DFT results

* Ge2 O8 Si1 Sn1 (space group C2/m), C2/m-type order, 67% pairs of dissimilar atoms: MACE-MPA-0 (machine-learned potential) relative energy vs. P-1 ordering -10.22 meV per atom